First-principles data

monoclinic tungstic oxide in P2₁/c, no. 14 by mBJ (remark: doubtful) -> harmonic mean of the directional hole effective masses 1.903 m0
alpha-zinc orthovanadate, under biaxial strain of +1.6% in the (100) plane by r²SCAN -> harmonic mean of the directional hole effective masses 1.531 m0, E(ε) − E(0) 3.754 meV atom⁻¹, mean in-plane stress σ∥ (positive = tensile) 3.612 GPa
K2S2O4ClF in Pm, -3% uniaxial strain along [100], other dimensions held by LDA (remark: doubtful) -> harmonic mean of the directional hole effective masses 0.399 m0
pyrophanite (manganese(II) titanate) in R-3, no. 148, with the lattice vectors of ZnTiO₃ by WC (remark: doubtful) -> harmonic mean of the directional hole effective masses 1.712 m0